Calculated properties

antipolar orthorhombic (Pbca) ZrO2 with Al on 12.5% of the cation sites and compensating vacancies on 3.12% of the O sites, clamped to the polar phase's (111) plane at 0% biaxial strain, in its own lowest orientation, one quasi-random Zr28Al4O62 cell
functional: PBEsol
remark: not checked against measurements
shortest cell edge in the pseudocubic setting: 4.997 Å
intermediate pseudocubic lattice constant: 5.059 Å
largest of the three pseudocubic cell lengths: 5.178 Å

Sr-doped t-Hf₀.₅Zr₀.₅O₂ (P42/nmc) with 3.12% cation substitution, 1.56% charge-compensating and 3.12% uncompensated O vacancies per O site, stress-free, one quasi-random Zr16Hf15SrO61 cell
functional: LDA
remark: not checked against measurements; the tetragonal cell is distorted, and is tetragonal only on average
shortest cell edge in the pseudocubic setting: 5.045 Å
intermediate pseudocubic lattice constant: 5.045 Å
largest of the three pseudocubic cell lengths: 5.082 Å

polar orthorhombic (Pca21) Hf0.5Zr0.5O2 with Ca on 6.25% of the cation sites and compensating vacancies on 3.12% of the O sites, clamped to the polar phase's (001) plane at -2% biaxial strain, in its own lowest orientation, one quasi-random Hf15Zr15Ca2O62 cell
functional: r²SCAN
remark: not checked against measurements
shortest cell edge in the pseudocubic setting: 4.955 Å
intermediate pseudocubic lattice constant: 5.167 Å
largest of the three pseudocubic cell lengths: 5.300 Å

Sr-substituted polar orthorhombic ZrO₂ with Sr on 6.25% of cation sites and 3.12% of the O sites vacant to compensate it, clamped to the polar phase's (111) plane at -2% biaxial strain, in its own lowest orientation, one quasi-random Zr30Sr2O62 cell
functional: PBEsol
remark: not checked against measurements
shortest cell edge in the pseudocubic setting: 5.036 Å
intermediate pseudocubic lattice constant: 5.104 Å
largest of the three pseudocubic cell lengths: 5.238 Å

monoclinic (P21/c) Hf0.5Zr0.5O2 with Ba on 3.12% of the cation sites and Ta on 6.25% of the cation sites, stress-free, one quasi-random Zr15Hf14Ta2BaO64 cell
functional: HSE06
remark: not checked against measurements
shortest cell edge in the pseudocubic setting: 5.156 Å
intermediate pseudocubic lattice constant: 5.202 Å
largest of the three pseudocubic cell lengths: 5.322 Å

ZrO₂:Nd (6.25 cat%) in the monoclinic P21/c phase with compensating V_O on 1.56% of sites, clamped to the polar phase's (001) plane at -2% biaxial strain, in its own lowest orientation, one quasi-random Zr30Nd2O63 cell
functional: r²SCAN
remark: not checked against measurements
shortest cell edge in the pseudocubic setting: 4.994 Å
intermediate pseudocubic lattice constant: 5.205 Å
largest of the three pseudocubic cell lengths: 5.410 Å

Sn:HfO₂ in the antipolar Pbca phase, 6.25 cation% Sn, clamped to the polar phase's (001) plane at +2% biaxial strain, in its own lowest orientation, one quasi-random Hf30Sn2O64 cell
functional: r2SCAN+rVV10
remark: not checked against measurements
shortest cell edge in the pseudocubic setting: 4.915 Å
intermediate pseudocubic lattice constant: 5.116 Å
largest of the three pseudocubic cell lengths: 5.340 Å

polar orthorhombic (Pca21) Hf0.5Zr0.5O2, clamped to the polar phase's (011) plane at -3% biaxial strain, in its own lowest orientation, one quasi-random Hf16Zr16O64 cell
functional: r²SCAN
remark: not checked against measurements
shortest cell edge in the pseudocubic setting: 5.064 Å
intermediate pseudocubic lattice constant: 5.068 Å
largest of the three pseudocubic cell lengths: 5.109 Å

tetragonal polymorph of Hf₀.₅Zr₀.₅O₂ (P42/nmc) with 6.25% of its cation sites taken by La and 6.25% by Ta, clamped to the polar phase's (001) plane at +2% biaxial strain, in its own lowest orientation, one quasi-random Hf14Zr14La2Ta2O64 cell
functional: r2SCAN+rVV10
remark: not checked against measurements; the tetragonal cell is distorted, and is tetragonal only on average
shortest cell edge in the pseudocubic setting: 5.155 Å
intermediate pseudocubic lattice constant: 5.180 Å
largest of the three pseudocubic cell lengths: 5.378 Å

P21/c HfO₂ with 6.25% of the cations replaced by Al and 3.12% by Mo, stress-free, one quasi-random Hf29Al2MoO64 cell
functional: PBEsol
remark: not checked against measurements
shortest cell edge in the pseudocubic setting: 5.073 Å
intermediate pseudocubic lattice constant: 5.130 Å
largest of the three pseudocubic cell lengths: 5.278 Å

lanthanum and molybdenum co-doped ZrO₂, antipolar orthorhombic phase (Pbca), at 12.5% and 6.25% of cation sites, respectively, stress-free, one quasi-random Zr26La4Mo2O64 cell
functional: LDA
remark: not checked against measurements
shortest cell edge in the pseudocubic setting: 5.067 Å
intermediate pseudocubic lattice constant: 5.099 Å
largest of the three pseudocubic cell lengths: 5.263 Å

Lu-substituted polar orthorhombic HfO₂ with Lu on 6.25% of cation sites and 1.56% of the O sites vacant to compensate it, clamped to the polar phase's (111) plane at 0% biaxial strain, in its own lowest orientation, one quasi-random Hf30Lu2O63 cell
functional: LDA
remark: not checked against measurements
shortest cell edge in the pseudocubic setting: 4.987 Å
intermediate pseudocubic lattice constant: 5.028 Å
largest of the three pseudocubic cell lengths: 5.184 Å

aluminum and tungsten co-doped Hf₀.₅Zr₀.₅O₂, antipolar orthorhombic phase (Pbca), at 12.5% and 6.25% of cation sites, respectively, stress-free, one quasi-random Hf13Zr13Al4W2O64 cell
functional: r²SCAN
remark: not checked against measurements
shortest cell edge in the pseudocubic setting: 4.978 Å
intermediate pseudocubic lattice constant: 5.037 Å
largest of the three pseudocubic cell lengths: 5.198 Å

nonpolar orthorhombic Pbcn polymorph of HfO₂ in which Gd occupies 12.5% of the metal positions and F occupies 6.25% of the anion positions, stress-free, one quasi-random Hf28Gd4O60F4 cell
functional: r2SCAN+rVV10
remark: not checked against measurements
shortest cell edge in the pseudocubic setting: 5.025 Å
intermediate pseudocubic lattice constant: 5.192 Å
largest of the three pseudocubic cell lengths: 5.569 Å

antipolar orthorhombic (Pbca) Hf0.5Zr0.5O2 with Sr on 3.12% of the cation sites and compensating vacancies on 1.56% of the O sites, clamped to the polar phase's (111) plane at 0% biaxial strain, in its own lowest orientation, one quasi-random Zr16Hf15SrO63 cell
functional: r2SCAN+rVV10
remark: not checked against measurements
shortest cell edge in the pseudocubic setting: 5.033 Å
intermediate pseudocubic lattice constant: 5.094 Å
largest of the three pseudocubic cell lengths: 5.259 Å

P21/c ZrO₂ with 3.12% of the cations replaced by Ge and 3.12% by Sn, stress-free, one quasi-random Zr30GeSnO64 cell
functional: r2SCAN+rVV10
remark: not checked against measurements
shortest cell edge in the pseudocubic setting: 5.128 Å
intermediate pseudocubic lattice constant: 5.186 Å
largest of the three pseudocubic cell lengths: 5.332 Å

baddeleyite-type (P21/c) HfO₂ with Mg substituting 3.12% of the cations, dopant-compensating vacancies on 1.56% of the O sites and additional uncompensated vacancies on 1.56% of the O sites, stress-free, one quasi-random Hf31MgO62 cell
functional: r2SCAN+rVV10
remark: not checked against measurements
shortest cell edge in the pseudocubic setting: 5.093 Å
intermediate pseudocubic lattice constant: 5.170 Å
largest of the three pseudocubic cell lengths: 5.256 Å

tetragonal (P42/nmc) ZrO2 with Sc on 12.5% of the cation sites and compensating vacancies on 3.12% of the O sites, clamped to the polar phase's (111) plane at 0% biaxial strain, in its own lowest orientation, one quasi-random Zr28Sc4O62 cell
functional: LDA
remark: not checked against measurements
shortest cell edge in the pseudocubic setting: 5.027 Å
intermediate pseudocubic lattice constant: 5.029 Å
largest of the three pseudocubic cell lengths: 5.088 Å

Sc-substituted polar orthorhombic HfO₂ with Sc on 6.25% of cation sites and 1.56% of the O sites vacant to compensate it, clamped to the polar phase's (111) plane at -1% biaxial strain, in its own lowest orientation, one quasi-random Hf30Sc2O63 cell
functional: LDA
remark: not checked against measurements
shortest cell edge in the pseudocubic setting: 4.964 Å
intermediate pseudocubic lattice constant: 4.993 Å
largest of the three pseudocubic cell lengths: 5.150 Å

antipolar o-ZrO₂ (Pbca), clamped to the polar phase's (011) plane at +3% biaxial strain, in its own lowest orientation
functional: r²SCAN
remark: not checked against measurements
shortest cell edge in the pseudocubic setting: 5.050 Å
intermediate pseudocubic lattice constant: 5.127 Å
largest of the three pseudocubic cell lengths: 5.445 Å

antipolar orthorhombic (Pbca) HfO2 with La on 6.25% of the cation sites and compensating vacancies on 1.56% of the O sites, clamped to the polar phase's (111) plane at -1% biaxial strain, in its own lowest orientation, one quasi-random Hf30La2O63 cell
functional: PBEsol
remark: not checked against measurements
shortest cell edge in the pseudocubic setting: 5.002 Å
intermediate pseudocubic lattice constant: 5.067 Å
largest of the three pseudocubic cell lengths: 5.231 Å

non-polar orthorhombic (Pbcn) HfO2 with Ti on 6.25% of the cation sites, clamped to the polar phase's (001) plane at 0% biaxial strain, in its own lowest orientation, one quasi-random Hf30Ti2O64 cell
functional: r2SCAN+rVV10
remark: not checked against measurements
shortest cell edge in the pseudocubic setting: 4.999 Å
intermediate pseudocubic lattice constant: 5.222 Å
largest of the three pseudocubic cell lengths: 5.597 Å

monoclinic (P21/c) HfO₂ with Se on 1.56% of the anion sites, stress-free, Hf32O63Se cell
functional: PBEsol
remark: not checked against measurements
shortest cell edge in the pseudocubic setting: 5.107 Å
intermediate pseudocubic lattice constant: 5.218 Å
largest of the three pseudocubic cell lengths: 5.245 Å

Y-substituted polar orthorhombic HfO₂ with Y on 6.25% of cation sites and 1.56% of the O sites vacant to compensate it, clamped to the polar phase's (111) plane at -3% biaxial strain, in its own lowest orientation, one quasi-random Hf30Y2O63 cell
functional: PBEsol
remark: not checked against measurements
shortest cell edge in the pseudocubic setting: 5.006 Å
intermediate pseudocubic lattice constant: 5.041 Å
largest of the three pseudocubic cell lengths: 5.172 Å